- Ti4Zn2In5 (space group P2/m): r²SCAN field gradient Vzz (Zn) -2.05 ×10²¹ V/m², field gradient's asymmetry (Zn) 0.39, quadrupole coupling size (Zn) 6.05 MHz, highest NQR line (Zn) 1.76 MHz
- BaCu4Se4 (space group I4/m): r²SCAN interband ε2 (3 eV) 5.0, interband ε2 (5 eV) 7.6
- Bi3 Cl2 K1 O4 (space group Cmcm): r²SCAN electron density of states mass 0.49 m_e, effective density of conduction states at 300 K 8.7e+18 per cm³, distance to the next conduction band 0.38 eV, hole mass 2.4 m_e, hole density of states mass 3.7 m_e, effective density of valence states at 300 K 1.8e+20 per cm³
- η-W₃Fe₃C: r²SCAN states at the Fermi level 0.70 per eV per atom
- Ir1 Rh2 Sc4 (space group R-3m): r²SCAN field gradient Vzz (Rh) -1.84 ×10²¹ V/m², field gradient's asymmetry (Rh) 0.00
- AsIF8 (space group C2/c): r²SCAN+rVV10 quadrupole coupling size (I) 3758 MHz, highest NQR line (I) 1121 MHz
- As1 Pd2 Y5 (space group I4/mcm): r²SCAN colour CIELAB (L*) 76, colour CIELAB (a*) -2, colour CIELAB (b*) 22, colour CIELAB (C*) 22
- P1 Te3 Y4 (space group I4/mmm): r²SCAN+rVV10 resistivity times mean free path along worst axis 53.4 ×10⁻¹⁶ Ω m²